Simulation summary

[PET-OMat-S+D3(BJ) (machine-learned potential)] Ti2PtNiSi2 (Pmc21, No. 26): mean atomic volume = 13.6 Å³ per atom
[HSE06@PBE] ordered WS0.5Se1.5 (C2/m, No. 12), nanosheet, number of layers: 1: calculated E_g (direct) = 2.125 eV
[PBE] Ca2SiCO6 (R32, No. 155): mean atomic volume = 13.6 Å³ per atom
[r2SCAN] SnPt2S6, Br substituting for S (next to 1 Pt and 2 Sn) in a sheet, 1 in 18: a = 3.588 Å, unit-cell edge length b = 18.64 Å, height difference Δz between the highest and lowest atoms = 3.392 Å, average bond length at the dopant site (3 nearest neighbors) = 2.904 Å, relative variation of the area per atom = 0.727 %
[MACE-MPA-0 (machine-learned potential)] 4H-Ge (P63/mmc), neutral Ge vacancy (site 2 of 2), 32-atom cell, from the pure elements: formation energy = 1.96 eV
[SevenNet-l3i5 (machine-learned potential)] ordered Al0.75In0.25N (Pm-3m, No. 221), neutral vacancy on the Al sublattice, 32-atom supercell, referenced to the pure elements: formation energy = 4.72 eV
[GFN1-xTB (tight binding)] Ga5AlP4As2 (P3m1, No. 156): C44 = 28.07 GPa, ν (Hill average) = 0.275, estimated Vickers hardness (empirical correlation) = 5.279 GPa
[PET-MAD-S 1.6 (machine-learned potential)] MnCu (R-3m, No. 166): mean atomic volume = 11.1 Å³ per atom
[PBEsol] InTe (indium(II) telluride), Zn replacing In in a sheet, 1 in every 18 substituted: substitution energy E_sub = 0.72 eV
[MACE-MPA-0 (machine-learned potential)] NiCuAl2 (P4/mmm, No. 123), neutral vacancy on the Al sublattice, 32-atom supercell, referenced to the pure elements: formation energy = 1.43 eV
[PET-OMat-S (machine-learned potential)] ordered PbS0.5Se0.5 (R-3m, No. 166), Cl replacing S, 1 in every 7 substituted: substitution energy E_sub = -0.77 eV
[r2SCAN] ordered Mg0.5Zn0.5S0.75Se0.25 (P3m1, No. 156), Sb replacing Se, ε_biaxial = +1.6%, strain plane (0001) in the ordered-cell basis, doping level 1/4 (remark: doubtful: the moment doesn't fit the electron count, so bands are partly filled on this k-mesh): calculated largest energy gap near the Fermi level = 1.265 eV, calculated gap between the highest occupied and lowest unoccupied levels = 0.000 eV
[GLLB-SC] ScHO2 (Cmc21, No. 36) (remark: doubtful): direction-averaged hole mass m_h (harmonic mean) = 1.333 m_0
[PBEsol] Fe2CoNi(110) surface (P4/mmm, No. 123), film thickness 6.1 Å: electron work function = 4.92 eV
[PBE] orthorhombic Ti3Sn(001) surface, film thickness 7.1 Å: mean nearest-neighbour distance = 2.822 Å, slab thickness d between the centres of the outermost atoms = 5.270 Å, min. internuclear distance = 2.762 Å
[HSE06] Li2AgCl3 (Immm), (010) surface, 13.1 Å film: ionization energy = 6.65 eV
[PBE] Bi2O2Se (bismuth oxyselenide) (I4/mmm, No. 139), (101) face, film thickness 7.5 Å: ionization energy = 4.77 eV; vs experimental value: Bi2O2Se (I4/mmm): ionisation energy = 5.1 eV (n-type, valence band level)
[PET-OMat-S (machine-learned potential)] CoNiAl2 (Pmma, No. 51), neutral Al antisite on the Ni site, 32-atom supercell, referenced to the pure elements: formation energy = 1.52 eV
[GFN1-xTB (tight binding)] AlB3P4 (P-43m): Voigt–Reuss–Hill shear modulus = 76.68 GPa, Young's modulus (Voigt–Reuss–Hill average) = 190.7 GPa, C11 = 207.2 GPa, C12 = 82.33 GPa, C44 = 87.97 GPa
[PBEsol] WSiC2 (P63mc, No. 186), neutral vacancy on the W sublattice, 32-atom supercell, referenced to the pure elements: formation energy = 2.67 eV
[PBEsol] TaV5N6 (P-62m, No. 189): mean atomic volume = 8.7 Å³ per atom
[PBE] Sr2NbTiO6 (P4/mmm, No. 123): density of electronic states g(E) within roughly 0.4 eV on either side of the Fermi level = 0.215 states/eV per atom
[r2SCAN] ordered Sc0.5In0.125Ga0.375N (P2/m, No. 10): formation energy from the elements = -1.08 eV atom⁻¹
[PBE+D3(BJ)] beta-trisilicon tetranitride(0001) surface (P63/m, No. 176), film thickness 4.4 Å (remark: doubtful: it includes the strain energy of another functional's geometry): surface energy γ = 3.18 J m-2; vs experimental value: Si3N4 (phase not stated): mean surface energy = 1.8 J/m² (clean powder)